{"compound": "Lu2SiO5(20-1) contacted by Cr3C(010)", "method": "r²SCAN+rVV10 with HSE06 band edges", "remark": "this method failed a lab check: a barrier's change between two metals on one substrate", "electron barrier [eV]": 1.90, "hole barrier [eV]": 4.62}
{"compound": "I41/a BaWO4(001) on Ia-3 Mg3P2(100)", "method": "r²SCAN+rVV10", "work of separation [J/m²]": 0.594, "shortest distance across [Å]": 1.99, "interface dipole [eV]": -0.552}